Simulation summary

crystal & symmetry & case & theory & remark & result \\
\hline
orthorhombic Ba2SnAs2 & Immm, #71 & - & r2SCAN & - & DOS near EF (about ±0.2 eV) 0.287 states/eV per atom \\
TaVW6 & Cmmm & - & HSE06 & doubtful & DOS near EF (about ±0.2 eV) 0.319 states/eV per atom \\
hexagonal Ti4MgSiC2 & P-6m2, #187 & - & MS1 & - & DOS near EF (about ±0.2 eV) 0.446 states/eV per atom \\
monoclinic Ca2Au2Cu3 & C2/m, #12 & - & BEEF-vdW & - & DOS near EF (about ±0.2 eV) 0.317 states/eV per atom \\
cubic CaVO3 & Pm-3m, #221 & - & SCAN+rVV10 & - & DOS near EF (about ±0.2 eV) 0.307 states/eV per atom; spin polarization around the Fermi energy 67.07 %; highest spin magnetic moment among all atomic sites 0.950 Bohr magnetons \\
rhombohedral Nb2GeSe2 & R-3m, #166 & -1.2% uniaxial strain along [1-100] & LDA & - & DOS near EF (about ±0.2 eV) 0.554 states/eV per atom \\
C15 ScCo2 & - & no spin & LDA & - & DOS near EF (about ±0.2 eV) 1.233 states/eV per atom \\
CsCl-type stannous telluride & - & at 2 GPa & WC & - & DOS near EF (about ±0.2 eV) 0.677 states/eV per atom; Fermi velocity averaged over the Fermi surface 8.675 10⁵ m/s \\
Ta4Pt5Pd & P4/mmm & +1.5% uniaxial strain along [100] & MS-PBEl & - & DOS near EF (about ±0.2 eV) 0.644 states/eV per atom \\
PrNiO2 & P4/mmm & - & LDA (VWN) & - & DOS near EF (about ±0.2 eV) 2.441 states/eV per atom; Fermi velocity averaged over the Fermi surface 0.736 10⁵ m/s; spin polarization around the Fermi energy 88.67 %; highest spin magnetic moment among all atomic sites 1.900 Bohr magnetons \\
orthorhombic CdSnSSe & Pmm2, #25 & at 4 GPa & OFR2 & - & DOS near EF (about ±0.2 eV) 0.238 states/eV per atom \\
Rb2NbBr4I2 & I4/mmm & - & SOGGA & - & DOS near EF (about ±0.2 eV) 0.938 states/eV per atom \\
cubic aluminium & Fm-3m, #225 & +2.25% shear strain between [001] and [110] & r2SCAN+D4 & - & DOS near EF (about ±0.2 eV) 0.345 states/eV per atom; Fermi velocity averaged over the Fermi surface 15.39 10⁵ m/s; strain energy 1.182 meV atom⁻¹; shearing stress 1.328 GPa \\
tetragonal Hf3FeRh2 & P4/mmm, #123 & +2.4% biaxial strain in the (001) plane & r2SCAN & - & DOS near EF (about ±0.2 eV) 0.634 states/eV per atom; spin polarization around the Fermi energy 22.93 %; highest spin magnetic moment among all atomic sites 1.593 Bohr magnetons; mean in-plane stress (negative in compression) 5.090 GPa \\
tetragonal Nb4Fe5Ge & P4/mmm, #123 & - & r2SCAN & - & DOS near EF (about ±0.2 eV) 0.852 states/eV per atom; spin polarization around the Fermi energy 25.26 %; highest spin magnetic moment among all atomic sites 2.426 Bohr magnetons \\
tetragonal Au6InAl & P4/mmm, #123 & on the lattice of Pt6InAl & SG4 & - & DOS near EF (about ±0.2 eV) 0.292 states/eV per atom \\
tetragonal RuFe3Al4 & P4/mmm, #123 & - & vdW-DF2 & - & DOS near EF (about ±0.2 eV) 1.101 states/eV per atom; spin polarization around the Fermi energy -57.30 %; highest spin magnetic moment among all atomic sites 0.716 Bohr magnetons \\
trigonal Sn4GeSi3 & P3m1, #156 & - & vdW-DF3-opt1 & - & DOS near EF (about ±0.2 eV) 0.265 states/eV per atom \\
Au2Ag6As & Immm & - & PBEsol & - & DOS near EF (about ±0.2 eV) 0.306 states/eV per atom; modulus of rigidity (Hill average) 28.90 GPa; Young's modulus (Voigt–Reuss–Hill average) 80.55 GPa; νH 0.393; polycrystalline longitudinal elastic wave velocity vl 3.672 km/s; transverse sound velocity vt of the polycrystalline aggregate 1.540 km/s \\
monoclinic La2Sc4P2S & Cm, #8 & - & HSE12s & - & DOS near EF (about ±0.2 eV) 0.688 states/eV per atom \\
orthorhombic TiNiCu4Al2 & Pmmm, #47 & -2% biaxial strain in the (010) plane & HSEsol & - & DOS near EF (about ±0.2 eV) 0.417 states/eV per atom \\
cubic NbRuFeIn & F-43m, #216 & - & AM05 & - & DOS near EF (about ±0.2 eV) 0.260 states/eV per atom; Fermi velocity averaged over the Fermi surface 2.036 10⁵ m/s; modulus of rigidity (Hill average) 97.91 GPa; Young's modulus (Voigt–Reuss–Hill average) 256.2 GPa; C11 341.9 GPa; C12 163.5 GPa \\
Zr2AlC MAX phase & P63/mmc, #194 & - & WC & - & DOS near EF (about ±0.2 eV) 0.347 states/eV per atom \\
Cr4NiGaC2 & P-6m2 & +1.5% uniaxial strain along [11-20] & LDA & - & DOS near EF (about ±0.2 eV) 1.001 states/eV per atom; strain energy 2.043 meV atom⁻¹; axial stress under uniaxial loading (tensile positive) 4.458 GPa \\
B2 VRu & - & started as CsCl type & LDA & - & DOS near EF (about ±0.2 eV) 1.568 states/eV per atom; Fermi velocity averaged over the Fermi surface 3.183 10⁵ m/s; modulus of rigidity (Hill average) 81.95 GPa; Young's modulus (Voigt–Reuss–Hill average) 224.5 GPa; C11 358.2 GPa; C12 251.4 GPa \\
Y4IrSe3 & Cmmm & on the lattice of Y4IrS3 & optB88-vdW & - & DOS near EF (about ±0.2 eV) 0.623 states/eV per atom \\
CoPd2Zn & P4mm & +1.5% biaxial strain in the (001) plane & PBEsol & - & DOS near EF (about ±0.2 eV) 0.814 states/eV per atom; Fermi velocity averaged over the Fermi surface 2.950 10⁵ m/s; spin polarization around the Fermi energy -54.65 %; highest spin magnetic moment among all atomic sites 1.599 Bohr magnetons; magnetocrystalline anisotropy energy (MAE, easy axis positive) 0.109 meV atom⁻¹; magnetocrystalline anisotropy constant K (K > 0 for an easy axis) 1.325 MJ/m³ \\
monoclinic Ni3AuSn2Sb & Cm, #8 & +1% biaxial strain in the (001) plane & r2SCAN & - & DOS near EF (about ±0.2 eV) 0.454 states/eV per atom; strain energy 1.773 meV atom⁻¹; mean in-plane stress (negative in compression) 1.622 GPa \\
orthorhombic Ta3Ni4Cu & Pmmm, #47 & - & r2SCAN & - & DOS near EF (about ±0.2 eV) 0.840 states/eV per atom \\
hexagonal Co2Al3 & P63/mmc, #194 & at 6 GPa & r2SCAN & - & DOS near EF (about ±0.2 eV) 0.714 states/eV per atom \\
TaWIr3Co3 & Amm2 & at 10 GPa & HSE06 & - & DOS near EF (about ±0.2 eV) 0.148 states/eV per atom; spin polarization around the Fermi energy 28.62 %; highest spin magnetic moment among all atomic sites 1.742 Bohr magnetons \\
monoclinic Pt2Pd5 & C2/m, #12 & -2% biaxial strain in the (001) plane & r2SCAN & - & DOS near EF (about ±0.2 eV) 1.748 states/eV per atom; strain energy 7.110 meV atom⁻¹; mean in-plane stress (negative in compression) -3.956 GPa \\